First-principles data

According to r²SCAN, Sb at the Se position (Sb_Se) (site 3 of 4) in tantalum ruthenium selenide (Ta3RuSe8) (No. 8) (1 of 16 replaced) (remark: doubtful: the cells may differ in a second way, such as a distortion that only some of them made, so their differences needn't come from the stated change) has a mean density of states in a window of roughly ±0.4 eV centred on E_F of 0.397 states/eV per atom.
At the r²SCAN level, lanthanum gold germanide (La2AuGe) (No. 11) shows a mean density of states in a window of roughly ±0.4 eV centred on E_F of 0.895 states/eV per atom.
At the DFT-LDA level, WPt3 intermetallic (No. 59) shows a mean density of states in a window of roughly ±0.4 eV centred on E_F of 0.597 states/eV per atom.
According to GAM, Co substituting for Cu (site 6 of 6) in Ti3Cu6Al (Amm2) (8.33% Co) has a mean density of states in a window of roughly ±0.4 eV centred on E_F of 0.695 states/eV per atom, a spin polarization near E_F of 5.99 %, a cell spin magnetic moment of 0.434 Bohr magnetons and a largest atomic spin magnetic moment of 0.880 Bohr magnetons.
At the OFR2 level, neutral Li on the Re site (Li_Re) in LiNbO3-type ReLiO3 (40 atoms/cell) shows a mean density of states in a window of roughly ±0.4 eV centred on E_F of 0.356 states/eV per atom.
According to r²SCAN, ScTaRuIr intermetallic (No. 216) has a mean density of states in a window of roughly ±0.4 eV centred on E_F of 0.796 states/eV per atom.
At the MS-B86bl level, strontium iridium silver germanide (Sr2Ir3AgGe4) (No. 21) shows a mean density of states in a window of roughly ±0.4 eV centred on E_F of 0.574 states/eV per atom.
At the GGA-PBEsol level, Fe at the Co position (Fe_Co) in TaMnCoGa intermetallic (No. 216) (1 of 8 replaced) shows a mean density of states in a window of roughly ±0.4 eV centred on E_F of 0.839 states/eV per atom.